[MACE-MPA-0 (machine-learned potential)] NbBiLiKO6 (space group R3): elastic constant C11 = 115.6 GPa, elastic constant C12 = 12.62 GPa, elastic constant C13 = 12.94 GPa, elastic constant C33 = 140.4 GPa, elastic constant C44 = 1.39 GPa, highest zone-centre vibration of the computed cell = 753.4 cm⁻¹
[GGA-PBEsol] In5PAs3Sb (space group R3m) (remark: doubtful): elastic constant C11 = 67.97 GPa, elastic constant C12 = 61.54 GPa, elastic constant C13 = 31.59 GPa, elastic constant C33 = 99.04 GPa, elastic constant C44 = 22.60 GPa
[GGA-PBE] ZrAl2K2O6 (space group R-3m) (remark: doubtful: the cell is unstable against strain in DFT): elastic constant C11 = 184.7 GPa, elastic constant C12 = 73.73 GPa, elastic constant C13 = 19.21 GPa, elastic constant C33 = 66.16 GPa, elastic constant C44 = -13.32 GPa
[SevenNet-l3i5 (machine-learned potential)] CoIrMn2Ge2 (space group P-6m2): elastic constant C11 = 72.67 GPa, elastic constant C12 = 326.8 GPa, elastic constant C13 = 66.28 GPa, elastic constant C33 = 189.6 GPa, elastic constant C44 = 11.17 GPa